Computed values

r2SCAN shifted to the HSE06 gap run on SrZn2P2 (I4/mmm) finished: theoretical absorption onset energy minus bandgap = 0.61 eV, E_onset (direct absorption, α = 10/μm) = 2.81 eV, direct optical absorption coefficient α at λ = 589 nm = 3.8 per μm, limiting efficiency of a 0.5-micrometre-thick solar cell based on the direct absorption spectrum = 16.2 %
r²SCAN run on Ca2InVO6 (P21/c) finished: enthalpy of formation = -2.71 eV/atom